{"compound": "initially bare rutile GeO2(110), after replacing 1.9 O per nm² by S", "system": "reaction O(surface) + H2S(g) → S(surface) + H2O(g), 1.07 nm² cell", "method": "RPBE//r2SCAN+rVV10", "remark": "not checked against measurements; sensitive to the slab's thickness", "average reaction energy from zero to this coverage [eV]": 0.17, "average reaction energy from 0.9 per nm² to this coverage [eV]": 0.21}
{"compound": "Ta in place of one Si atom 0.4 Å below the Sc-terminated ScSi(010) surface", "system": "axes c < a < b", "method": "rev-vdW-DF2", "h_Ta above the clean-surface top atomic plane [Å]": 0.03, "Ta displacement from the ideal lattice site [Å]": 0.42, "distance between Ta and the closest Si atom [Å]": 2.64, "distance between Ta and the closest Sc atom [Å]": 2.75, "Bader effective charge of Ta [e]": -0.78, "largest atomic displacement in the host lattice [Å]": 0.15}
{"compound": "elementary step CH3OH* → CH3* + OH* over Ru(10-15) in the presence of 5.9 preadsorbed C2H5 species per nm²", "system": "1.35 nm² surface supercell", "method": "harmonic transition-state theory on r2SCAN+rVV10//rev-vdW-DF2", "remark": "the same calculation in rev-vdW-DF2 missed its lab check on clean surfaces' barriers; the layer has a lower arrangement that the search missed; the search may have missed a lower arrangement of the layer", "log10(kf/s⁻¹) at 200 °C": -2.8, "log10(kf/s⁻¹) at 300 °C": -0.1, "log10(kf/s⁻¹) at 400 °C": 1.9, "common logarithm of the reaction probability per surface collision from the gas phase at 300 °C, layer blocking not included": -11.0}
{"compound": "a single Co adatom on Mo(110) with Ru in a quarter of its top layer", "method": "RPBE", "remark": "the same calculation in r2SCAN+rVV10 missed its lab check on metal adatoms; functionals disagree on its spin; the added element's arrangement is assumed", "energy change on adsorbing an isolated atom on the surface (negative if bound) [eV]": -3.915}
{"compound": "pristine Si0.5Ge0.5(100) with buckled dimers in a p(2×2) arrangement", "system": "N atom (bonded to 2 C and Si, and to Si of the surface) of intact adsorbed SiMe2(NMe2)2, adsorbate coverage of 0.82 per nm²", "method": "HSE06 ΔSCF on r2SCAN+rVV10 geometries", "remark": "not checked against measurements; one random arrangement of the alloy; at best metastable, as a reacted form is lower", "change in N 1s binding energy from that of N bonded to one Si and 2 C in bis(dimethylamino)dimethylsilane vapour [eV]": 1.50}
{"compound": "CH3CH2CH2CH2* → CH3CH2CH2CH* + H* on Ir(100)", "method": "optB88-vdW//rev-vdW-DF2", "remark": "the same calculation in rev-vdW-DF2 missed its lab check", "activation barrier relative to the adsorbed reactant [eV]": 0.25}
{"compound": "alpha-quartz SiO2", "space_group": "P3221", "system": "Tc on Si's site, charge +1, spin 1, about C2 symmetry, nucleus: O with 2 Si at 1.60 to 1.62 Å, 3.98 Å from the atom with the most spin, mean of 2 alike", "method": "r2SCAN on HSE06 geometries", "remark": "in a test radical the isotropic part was over 25% off the all-electron value", "isotropic ¹⁷O hyperfine constant A_iso [MHz]": -0.56, "¹⁷O anisotropic hfi parameter (A∥ − a)/2 [MHz]": -0.45}
{"compound": "Ga-Zn-O in the amorphous phase (Ga:Zn at. ratio 1:5)", "system": "Zn atom (bonded to 4 O; 3.06 Å from the defect) at interstitial H (charge +1; as a hydroxyl; nearest metals Zn at 2.4 Å, Zn at 2.6 Å, Zn at 3.1 Å, Ga at 3.1 Å and Zn at 3.1 Å)", "method": "r²SCAN", "remark": "such values missed their lab check; a learned potential made the glass", "zinc-67 quadrupolar coupling C_Q [MHz]": 15.7, "electric field gradient asymmetry parameter": 0.36}
{"compound": "bare β-Si3N4 (10-10) surface", "system": "surface Si atom (bonded to 3 N, and to C of the adsorbate; 0.4 Å above the adsorbate-free surface's top heavy atom) beside intact adsorbed GaMe3, adsorbate coverage of 0.76 per nm²", "method": "PBEsol ΔSCF on r2SCAN+rVV10 geometries", "remark": "its lab check passed, but had no case like this; partly dissociated, with a bond stretched by over 18%; at best metastable, as a reacted form is lower", "BE(Si 2p3/2) relative to E_vac of the surface prior to adsorption (single-line experimental calibration) [eV]": 107.43, "Si 2p3/2 CLS relative to the substrate component [eV]": 0.16}
{"compound": "α-AlF3(01-12) with an added AlF3 monomer", "system": "ligand transfer F* + Zn(acac)2 → acac* + ZnF(acac), which hands acac to the added Al atom (originally bonded to 5 F), surface unit cell of 1.92 nm²", "method": "RPBE//r2SCAN+rVV10", "remark": "not checked against measurements", "adsorption energy E_ads prior to reaction, with negative values for exothermic adsorption [eV]": -0.23, "reaction energy from the separated reactants to the separated products, in the surface's lowest form found [eV]": 0.78}
{"compound": "HF2⁻-induced splitting of HfF3-OHf(OH)3 (HfO2 model cluster) at its Hf–O bond under aqueous conditions", "system": "with 3 extra explicit water molecules and 1 M etchant, route where the new group first attaches to the metal", "method": "r2SCAN-D4/SMD//B3LYP-D4", "remark": "this method missed its lab check; the change with temperature is unreliable; the metal has fewer neighbors than in many solids, so may react far more easily than its film; the metal may hold too few waters; ωB97M-V's barriers on metals are below measured ones; forms with a further bridge, which can be much lower, were left out", "log10 k (Eyring, per bond, k in s⁻¹, 80 °C, 1 M etchant)": 4.7}
{"compound": "monoclinic ZrO2", "system": "F-Ga pair (F_O–Ga_Zr), charge -1, spin 1/2, on the O site with 3 Zr at a mean 2.09 Å, about C1 symmetry, nucleus: F with 2 Zr at 2.09 to 2.21 Å, part of the defect, 2.43 Å from the atom with the most spin", "method": "HSE", "remark": "this charge is never the stable one", "net unpaired spin inside the atomic Voronoi polyhedron [electrons]": 0.046, "local s-channel spin population (PAW-sphere projection) [electrons]": 0.004, "p-orbital spin population in the atom's PAW sphere [electrons]": 0.013}